Simulation summary

Crystal, Space group, System, Functional, Result
Ag7Al, P4/mmm, "Ge substituting for Al, 1 in 4", r2SCAN meta-GGA, length of lattice vector a 4.112 angstrom; lattice parameter c 8.071 angstrom; average nearest-neighbor distance at the 12-coordinate dopant site 2.895 angstrom; ΔV_atom/V_atom 0.541 %
Sc3Ni2Cu3, P-62m, -, r2SCAN meta-GGA, length of lattice vector a 6.472 angstrom; lattice parameter c 3.431 angstrom; ρ 5.910 g/cc; average nearest-neighbour interatomic distance 2.584 angstrom; average distance from Ni to its 9 nearest neighbors 2.600 angstrom
Na2Nb2Se3S, P3m1, -, r2SCAN meta-GGA, length of lattice vector a 3.526 angstrom; lattice parameter c 14.68 angstrom; ρ 5.259 g/cc; average nearest-neighbour interatomic distance 2.660 angstrom; closest atom–atom distance 2.537 angstrom
stannite Cu₂ZnGeSe₄, #121, "lead substituting for zinc (Pb_Zn), 1 in 4", r2SCAN meta-GGA, length of lattice vector a 5.702 angstrom; lattice parameter c 11.12 angstrom; average nearest-neighbor distance at the 4-coordinate dopant site 2.859 angstrom; ΔV_atom/V_atom 3.760 %